At the PET-OMAD-S (machine-learned potential) level, Ti$_{3}$MoGe$_{8}$ in #6 shows an energy of mixing ΔE$_{mix}$ (reference states: TiGe$_{2}$ and MoGe$_{2}$, both in space group Pnma) of 35.27 meV/atom. According to rVV10, TiMoGe$_{4}$ in #31 (remark: doubtful: it includes the strain energy of another functional's geometry) has an energy of mixing ΔE$_{mix}$ (reference states: TiGe$_{2}$ and MoGe$_{2}$, both in space group Pnma) of 41.16 meV/atom. At the rVV10 level, TiMo$_{3}$Ge$_{8}$ in #6 (remark: doubtful: it includes the strain energy of another functional's geometry) shows an energy of mixing ΔE$_{mix}$ (reference states: TiGe$_{2}$ and MoGe$_{2}$, both in space group Pnma) of 22.37 meV/atom.